DFT results

| formula | space group | case | theory | remark | result |
|---|---|---|---|---|---|
| Ag1 Au1 Y2 | Fm-3m, #225 | - | GGA-PBEsol | - | mean density of states in a window of roughly ±0.4 eV centred on E$_F$ 0.740 states/eV per atom; VRH shear modulus G 32.62 GPa; Young's modulus (Voigt–Reuss–Hill average) 86.91 GPa; highest Γ-point phonon frequency of the simulation cell 157.2 1/cm; excess enthalpy over a mechanical mixture of Pm-3m YAg and Pm-3m YAu -6.715 meV per atom; Hill-averaged Poisson ratio 0.332 |
| BaZn2Ni | R-3m | - | GGA-PBEsol | - | θ$_D$ from the mean sound velocity 202.8 K |
| Mo1 Pd1 Zr2 | P4/mmm, #123 | - | HISS | - | calculated band gap E$_g$ 0.0 eV |
| Cr3 Mo1 Nb2 | R-3m, #166 | - | AM05 | - | calculated band gap E$_g$ 0.0 eV |
| Ag2 Au1 Co1 | R3m, #160 | - | EAM (force field) | - | V/N 16 Å³/atom |
| Sc4GeO8 | C2/m | - | r²SCAN | without LO-TO splitting | ω$_{max}$(Γ) 718 1/cm |
| Cu1 Ru1 Ta2 | Cmmm, #65 | - | HSE06 | - | minimum optical phonon frequency ω$_{min}$ at the Γ point (imaginary modes negative) 101.2 1/cm |
| Mg1 S5 Sn4 | R-3m, #166 | - | MACE-MPA-0 (machine-learned potential) | - | minimum optical phonon frequency ω$_{min}$ at the Γ point (imaginary modes negative) 34.13 1/cm |
| C1 Hf3 O2 | I4/mmm, #139 | lattice fixed to that of Hf$_3$CN$_2$ | GGA-PBEsol | - | product of resistivity and electron mean free path along the c direction 6.550 10⁻¹⁶ Ω m² |
| Ni3 Ti5 | P4/mmm, #123 | - | HSE06 | - | mean density of states in a window of roughly ±0.2 eV centred on E$_F$ 0.572 states/eV per atom |
| Cd3 Hg2 S5 | R3m, #160 | - | GGA-PBEsol | doubtful | average lattice thermal conductivity at 300 K 2.259 W/m·K; lattice thermal conductivity perpendicular to the c axis at 300 K 2.724 W/m·K; orientation-averaged phonon thermal conductivity at 300 K for isotopically pure material 2.304 W/m·K |
| Ca1 Cu2 Pb2 Sc1 | P-3m1, #164 | biaxially strained by +1.5% in the (0001) plane, cell otherwise fixed | r²SCAN | - | minimum optical phonon frequency ω$_{min}$ at the Γ point (imaginary modes negative) 55.25 1/cm |